DFT results

Calculations on substitutional Ag on the Li site (Ag_{Li}) in trigonal LiNbO3 with DD-RSH-CAM (remark: a less sure level; less sure for a partly filled d or f shell; a charge may not be stable) yield a (+2/+1) charge transition level above the VBM of 2.08 eV, a (+2/+1) charge transition level below the CBM of 4.11 eV, a (+1/0) charge transition level above the VBM of 2.30 eV and a (+1/0) charge transition level below the CBM of 3.90 eV.